Simulation summary

We ran HISS on a N interstitial defect in m-HfO$_{2}$ (total magnetic moment 0 μB for q = -1 and 1 μB for q = -2) (remark: a lower electronic state was found; one charge is never the lowest (negative U); the carrier changes its orbital on the way; one vibration describes it poorly; the host also self-traps holes; such barriers missed their lab check, and real ones can be far lower) and found that its classical hole capture barrier at charge -2 from the configuration coordinate diagram is 0.85 eV.